Computed values

tetragonal Ba1 Li2 O4 Ti1 (I-42m, tetragonal), uniaxially strained by -0.75% along [001] / DFT (r2SCAN) / ε_s: 11.1
monoclinic O4 Sc1 V1 (P2/c, monoclinic), uniaxially strained by -2.4% along [010] / DFT-PBEsol (remark: doubtful: two programs disagree under PBEsol) / ε_s: 27.7
tetragonal Ca4 O5 Zn1 (I4, tetragonal) / DFT-PBEsol / ε_s: 23.4
tetragonal Ag1 Cr2 O8 Sc1 (I-4m2, tetragonal) / DFT-PBEsol (remark: doubtful) / ε_s: 19.4
tetragonal As1 Fr1 Na2 S4 (I-42m, tetragonal), (100) biaxial strain, ε = +1.5% / DFT (r2SCAN) / ε_s: 6.9
trigonal F6 Hg1 In1 Rb1 (P312, trigonal) / DFT (r2SCAN) / ε_s: 6.2
monoclinic Cd1 Mg3 S2 Te2 (Pm, monoclinic), (001) biaxial strain, ε = -0.75% / DFT-PBEsol (remark: doubtful) / ε_s: 8.5
Cu2B2S3Se (C2), -2% biaxial strain in the (001) plane / DFT-PBEsol / ε_s: 10.1
trigonal H6 Li1 Na2 Rh1 (P-3m1, trigonal) / r2SCAN+D3(BJ)-ATM / ε_s: 6.3
triclinic In2 P2 S2 Se5 Te1 (P1, triclinic) / DFT-PBEsol (remark: doubtful) / ε_s: 12.3
tetragonal Ag1 As1 Se4 Zn1 (I-4, tetragonal) / DFT-PBEsol (remark: doubtful) / ε_s: 17.0
trigonal Al1 As1 Se1 Si1 (P3m1, trigonal) / DFT (LDA) (remark: doubtful) / ε_s: 10.4